DFT results

amorphous oxide of In and Ga in the atomic ratio 1:5, H atom (neighbours Ga at 1.96 Å (which has 4 O); nearest O at 2.62 and 2.63 Å; H at 0.884 Å) at an O vacancy holding two H (charge +1; as H2; the missing O was bonded to 3 Ga; nearest metals Ga at 2.2 Å, Ga at 2.2 Å, Ga at 2.5 Å, In at 3.5 Å and Ga at 3.7 Å) / HSE06 on r²SCAN geometries (remark: a learned potential made the glass; it may ionize in a larger cell; this form is never the stable one in HSE06) / s-orbital spin population in the atom's PAW sphere 0.042 electrons
Si, point defect Pd(Si), ground-state structure at each charge state q / HSE06 / (2+/1+) level relative to the valence band maximum 0.06 eV / pressure coefficient of the (+2/+1) transition level relative to the valence band maximum -6 meV/GPa / ∂(E_CBM − ε(+2/+1))/∂P -12 meV/GPa [experiment: Si (Fd-3m): defect level above the valence band = 0.12 eV (single crystal, for Pd, double donor, substitutional, DLTS)]
amorphous In-Ga-Zn-O (In:Ga:Zn = 1:3:6), O atom (bonded to 1 Ga and 3 Zn; 3.79 Å from the defect) at interstitial H (charge -1; as a hydroxyl; nearest metals Zn at 2.4 Å, Zn at 2.4 Å, In at 2.6 Å, Zn at 2.7 Å and Zn at 2.7 Å) / LAK on r²SCAN geometries (remark: such values missed their lab check; a learned potential made the glass; metals trap two of the electrons, and in HSE06 such forms are almost never as stable as charge +1; the sign means little, as η is near 1) / electric quadrupole coupling constant C_Q of the O-17 nucleus 1.91 MHz
the gas-phase dissociative electron attachment e⁻ + LuBr3 → LuBr2 + Br⁻ / r²SCAN-D4//ωB97X-D3(BJ) (remark: not checked against measurements) / 0 K thermochemical limit for the reaction 1.29 eV
SiBCN glass (H atomic fraction 8%, model stoichiometry Si28B24N54C8H10), reaction Si-N + HF → Si-F + H-N of one molecule with one Si-N bond, at one 1.8 Å bond picked for a low transition state, with the attacked Si bonded to 3 N and 1 C, and the leaving N to 3 Si at angles of 100° and 107° to the bond, in the product / r²SCAN+rVV10 (remark: the glass is a bond-switching model; the attacked bond doesn't fully break) / distance between the attacked Si and the leaving N 2.00 Å / separation between the Si under attack and the incoming molecule's F 1.70 Å / distance between the F of the molecule and the transferred H 2.06 Å / distance d(N–H) between the leaving and transferred atoms 1.02 Å
OH-terminated amorphous HfO2 (6.7 OH nm⁻²), reaction SiMe3Cl → SiMe3* + Cl* (SiMe3Cl = chlorotrimethylsilane), supercell area of 1.19 nm² / r²SCAN+rVV10 (remark: one patch of a glass that a learned potential made) / q_B(reacting Hf, TS) from Bader charge analysis 2.68 e / q_B(reacting O, TS) from Bader charge analysis -1.37 e / q_B(reacting Si, TS) from Bader charge analysis 2.95 e / q_B(reacting Cl, TS) from Bader charge analysis -0.77 e
orthorhombic (Pca2_1) Hf0.5Zr0.5O2(001) ferroelectric capacitor with Mo(110) electrodes at zero bias, thickness 6 cation planes, chemically ordered alloy, bcc-Mo strained in plane to the ferroelectric, atomically sharp interfaces, monodomain, polarization with respect to the cubic fluorite phase / RPBE on r²SCAN+rVV10 geometries (remark: the same calculation in r2SCAN+rVV10 missed its lab check; the film is so thin that its interfaces distort its middle; includes any change in the interface's bonding) / electron barrier change ΔΦ_n upon polarization switching (away from the electrode minus toward it) 0.14 eV
InP, point defect Re(In) / DD-RSH-CAM (remark: spin-orbit coupling matters here, and is left out; less sure for a partly filled d or f shell) / (1+/0) level relative to the valence band maximum 0.56 eV / (1+/0) level's depth below the conduction band minimum 0.89 eV
reaction TiCl4* + Al* → TiCl3* + AlCl* on Al-terminated γ-TiAl(110) / harmonic transition-state theory on rev-vdW-DF2 (remark: this method missed its lab check on barriers; the saddle is only one stage's, and another may be higher; DFT didn't follow the whole path) / log₁₀(k_1/s⁻¹), forward step, per site with θ = 1 for each adsorbed reactant, T = 200 °C 10.7 / log₁₀(k_1/s⁻¹), forward step, per site with θ = 1 for each adsorbed reactant, T = 300 °C 11.0 / log₁₀(k_1/s⁻¹), forward step, per site with θ = 1 for each adsorbed reactant, T = 400 °C 11.2 / 300 °C reverse rate constant per site at unit coverages, log10(k/s⁻¹) 6.8
amorphous SiO2 with a surface OH concentration of 4.1 per nm², reaction O-H* + O-AlMeCl* → (O)2AlCl* + CH4 (later ligand exchange; following O-H* + AlMe2Cl → O-AlMeCl* + CH4; the grafted Al is bonded to one O and one OH of the surface), surface supercell of 1.45 nm² / transition-state theory on rev-vdW-DF2//r²SCAN+rVV10 (remark: r2SCAN+rVV10 missed its lab check on barriers; one patch of a glass that a learned potential made) / decadic logarithm of the kinetic constant for passing over the barrier, k in s⁻¹, at 100 °C -3.3 / decadic logarithm of the kinetic constant for passing over the barrier, k in s⁻¹, at 200 °C 0.1 / decadic logarithm of the kinetic constant for passing over the barrier, k in s⁻¹, at 300 °C 2.4 / decadic logarithm of the kinetic constant for passing over the barrier, k in s⁻¹, at 400 °C 4.0
the aqueous reaction HF + Ta(O)(OH)2(NHTa(O)(OH)2) → Ta(O)(OH)2(NH2) + Ta(O)F(OH)2, undissociated molecules at 1 mol/L in pure water, no explicit solvent / ωB97M-V/SMD//B3LYP-D4 (remark: checked against only a few measurements; the continuum hydrates HF too weakly) / Gibbs free energy change for the reaction at 25 °C -75.4 kJ mol⁻¹ / reaction energy (electronic, no ZPE or thermal corrections) -76.9 kJ mol⁻¹
gaseous SnCpMe3, name: (cyclopentadienyl)trimethyltin / ωB97M-V//ωB97X-D3(BJ) (remark: not checked against measurements) / vertical ionisation energy (VIE) 7.94 eV / adiabatic ionization potential 7.44 eV / adiabatic electron affinity (AEA) for forming the rearranged anion 0.03 eV / vertical detachment energy of the rearranged anion 1.97 eV
gaseous YCl3(OH2)⁺, doublet, cation of: aquatrichloroyttrium / ωB97X-D3(BJ) / Hirshfeld charge of the yttrium atom 0.90 e / min. signed Hirshfeld charge on one Cl atom -0.21 e / most positive stockholder (Hirshfeld) charge of any Cl atom 0.00 e / Hirshfeld charge on the aqua ligand 0.33 e / Hirshfeld spin on Y 0.01 / lowest Hirshfeld spin population on a single Cl atom 0.00
reconstructed, F-bearing fluorinated monoclinic ZrO2(-111) after substitution of F for O (1.5 O sites per nm², 2 F per site), reaction O(surface) + F2(g) → 2 F(surface) + 1/2 O2(g), cell area 1.33 nm² / rev-vdW-DF2//r²SCAN+rVV10 (remark: not checked against measurements; a rebuilt layer, which a real surface needn't reach) / average ΔE of reaction over the coverage range from zero to the present coverage -4.17 eV
the first transition state in the aqueous cleavage of the Hf-O bond of Hf(OH)3-OTi(OH)3 (a cluster model of doped or mixed HfO2) by F⁻, 3 further explicit waters, etchant at 1 mol/L, a path on which the metal first binds the new group; at this point: Hf-F forms / ωB97M-V/SMD//B3LYP-D4 / Wiberg bond order between the central Hf and the leaving O 0.66 / partial charge on the central Hf from IAO population analysis 1.76 e / IAO charge on the leaving O -0.78 e / Wiberg bond index of the forming Hf–F bond 0.06
gaseous ZrCp(NMe2)⁻, quartet, anion of: (cyclopentadienyl)(dimethylamido)zirconium / r²SCAN-D4//ωB97X-D3(BJ) (remark: a ground state's spin is unsure) / electronic energy of the doublet relative to the quartet 0.05 eV
hydrogenated amorphous silicon carbonitride (SiCN:H) with 21% H (modelled as Si46N32C26H28), reaction Si-N + H2O → Si-OH + H-N of one molecule with one Si-N bond, at one 1.81 Å bond picked as typical, with the attacked Si bonded to 3 N and 1 C, and the leaving N to 3 Si at angles of 113° and 121° to the bond, in the product / r²SCAN+rVV10 (remark: the glass is a bond-switching model; other bonds change too) / distance between the attacked Si and the leaving N 2.67 Å / separation between the Si under attack and the incoming molecule's O 1.71 Å / distance between the O of the molecule and the transferred H 1.98 Å / distance d(N–H) between the leaving and transferred atoms 1.02 Å
single Pt adatom on free-standing monolayer h-BN with one B monovacancy under 6% biaxial tensile strain / RPBE on r²SCAN+rVV10 geometries (remark: the same calculation in r2SCAN+rVV10 missed its lab check) / depth of the deepest binding site below the free-atom energy (positive if bound) 6.56 eV / E_TS − E_free atom for penetration through the sheet -6.05 eV / ΔE at the most stable site, relative to an adatom on the defect-free sheet -5.09 eV / energy relative to an adatom on the pristine sheet at the transition state for passing through -4.58 eV
wurtzite CoO(0001) with 5.7 bridging OH per nm² (a model of cobalt's native oxide), reaction MoCl5 → MoCl4* + Cl*, 1.40 nm² cell, gas at 10 Pa / transition-state theory on r²SCAN+rVV10 (remark: this method missed its lab check on sticking probabilities; a higher saddle may lie on the way; a lower path may exist; includes a rearrangement of the surface; other bonds change too) / activation energy of the reaction from the adsorbed state, from the local Arrhenius slope at 250 °C 0.40 eV / log10 A (s⁻¹), reaction from the adsorbed state, 250 °C 12.8 / log10 of the surface reaction rate constant relative to the adsorbed state, k in s⁻¹, T = 250 °C 9.0 / base-10 logarithm of the per-site forward rate in s⁻¹ at 250 °C, assuming no reverse reaction 4.1
p(2×1)-O/Mo(110) (0.5 ML, threefold hollow), C atom (bonded to 3 H and N; one of 8 alike) of intact adsorbed Sn(NMe2)4, 0.89 nm⁻² coverage / PBEsol ΔSCF on r²SCAN+rVV10 geometries (remark: its lab check passed, but had no case like this; the hole is probably overscreened in this small cell; a charge-transfer final state, so the main line may lie higher) / C 1s XPS peak position on a Fermi-referenced binding-energy scale calibrated with one measured line 285.82 eV
interstitial molecular O2 in amorphous gallium zinc oxide (Ga:Zn = 1:2), void-adjacent site whose q = 0 configuration is triplet O2 with neither O metal-bound / r2SCAN (remark: a learned potential made the glass; not checked against measurements, and a related check on crystals missed; one site in one model; includes a lasting rearrangement of the glass) / (0/2-) level's depth below the conduction band minimum 0.42 eV / (1-/2-) level's depth below the conduction band minimum 0.50 eV
amorphous Ga2O3, O atom (bonded to 3 Ga; 3.82 Å from the defect) at an O vacancy (charge +2; the missing O was bonded to 3 Ga; nearest metals Ga at 2.2 Å, Ga at 2.4 Å, Ga at 2.7 Å, Ga at 3.4 Å and Ga at 3.5 Å) / r2SCAN (remark: not checked against measurements; a learned potential made the glass; without the cell's charged background, about 0.2 eV higher per unit of positive charge; with the core hole its sign may differ) / ΔE_B(O 1s, initial state) with respect to the pristine-film O average 0.03 eV / change in the atom's initial-state O 1s binding energy on introducing the defect 0.04 eV
initially clean NiAl(110) after adsorption of 8.7 H atoms per nm², reaction H(g) → H(surface), cell area 0.92 nm² / r²SCAN+rVV10 (remark: this method missed its lab check) / average ΔE of reaction over the coverage range from zero to the present coverage -2.70 eV
the gas-phase silylation AlH(CH3)2 + SiHCl3 → Al(SiCl3)(CH3)2 + H2 / ωB97M-V//ωB97X-D3(BJ) / Eckart tunneling coefficient of the highest-lying transition state at 100 °C 2.7 / Eckart tunneling coefficient of the highest-lying transition state at 200 °C 1.8 / Eckart tunneling coefficient of the highest-lying transition state at 300 °C 1.5 / Eckart tunneling coefficient of the highest-lying transition state at 400 °C 1.3
SiFI adsorbed on Si-terminated TaSi2(10-12) / r²SCAN+rVV10//rev-vdW-DF2 (remark: the same calculation in rev-vdW-DF2 missed its lab check) / formation energy (gas-phase reference states: HF, SiH4, HI, H2) -2.60 eV
β-Ga2O3:Si (C2/m, [Si] = 9.5×10²⁰ cm⁻³, on 2.5% of Ga sites), dopants: neutral and periodic, site neighbors: 4 O, lattice: undoped r2SCAN, SOC: off / HSE06 on r²SCAN geometries (remark: not checked against measurements) / carrier group velocity at the Fermi surface divided by that of the pristine host band, corrected for the array's zone folding 1.02 / Bloch character of the unfolded band at the Fermi energy 99 % / Si contribution to the band at the Fermi level 0.5 % / projected weight of the undoped band on the atom to be replaced, at the Fermi surface 1.2 %
subsurface interstitial H under the ferromagnetic Co(0001) surface, 2.1 H nm⁻², minimum-energy site for 2.15 Å ≤ depth ≤ 4.3 Å / r²SCAN+rVV10 on rescaled rev-vdW-DF2 geometries (remark: the same calculation in rev-vdW-DF2 missed its lab check on pure metals) / dissociative absorption energy of gaseous H2 per H atom (negative for exothermic uptake) 0.10 eV / ΔE vs. H(ads) 0.69 eV
beta-Si3N4 in P63/m, Mn on Si's site, charge -2, spin 5/2, about Cs symmetry, nucleus: N with 2 Si at 1.64 Å and 1 Mn at 1.99 Å, 1.99 Å from the atom with the most spin / r²SCAN on HSE06 geometries (remark: in a test radical the isotropic part was over 25% off the all-electron value) / isotropic hyperfine parameter A_iso of ¹⁴N 1.93 MHz / axial part b of the ¹⁴N hyperfine interaction (A∥ = a_iso + 2b) 0.49 MHz
β-SiC, point defect Ta(Si), charge state +1, free-carrier scattering neglected / PBEsol (partly with r²SCAN force constants) + T-matrix and Boltzmann transport (remark: the same calculation in r2SCAN missed its lab check on dopants that give free carriers; the defect's scattering is probably a little low; rough, as it's largely extrapolated to long waves; from a small supercell, whose images affect the defect strongly) / lattice thermal conductivity (LTC) with 1 × 10^21 defects/cm^3 at T = 300 K 42.6 W m-1 K-1
the reaction SiHCH3* → SiCH3* + H* on Si-terminated NbSi2(10-12) / rev-vdW-DF2 (remark: this method missed its lab check) / forward barrier E_a,fwd, referenced to the adsorbed reactant 0.03 eV
gaseous ReOF5, name: pentafluorooxorhenium / ωB97X-D3(BJ) / largest fluorine–rhenium–oxygen bond angle 180 °
Si vacancy near the interface of SiO2 on 4H-SiC(11-20), 5.3 Å into the 4H-SiC from interface 2, at a site bonded to 4 C, Fermi level at the VBM of 4H-SiC, against Si / r2SCAN (remark: one site in one model; the defect moves or rebonds away from this site; not checked against measurements) / E_form(q = +2) 4.83 eV / E_form(q = +1) 5.72 eV / E_form(q = 0) 7.23 eV